Simulation summary

low-density amorphous structure of InGaZnO4 at 5.24 grams per cubic centimetre, O atom (bonded to 2 Ga and 2 Zn; to 2 Ga and 1 Zn without the defect; 2.51 Å from the defect) at an O vacancy holding one H (charge -1; as H on metal; the missing O was bonded to 1 In, 1 Ga and 1 Zn; nearest metals In at 1.5 Å, Ga at 1.7 Å, Zn at 1.9 Å, Zn at 3.4 Å and Zn at 3.4 Å) by HSE06 on r²SCAN geometries (remark: such values missed their lab check; a learned potential made the glass; metals trap two of the electrons, and in HSE06 such forms are almost never as stable as charge +1) → quadrupole coupling C_Q of ¹⁷O 4.94 MHz